Calculated properties

| crystal | symmetry | case | method | result |
|---|---|---|---|---|
| Ti4Zn3 | P6/mmm | - | PBEsol | formation energy from the elements -0.2 eV per atom |
| CaPtN | P4_2/mmc | +1.5% biaxial strain in the (110) plane | HSE06 | calculated energy band gap 0.0 eV |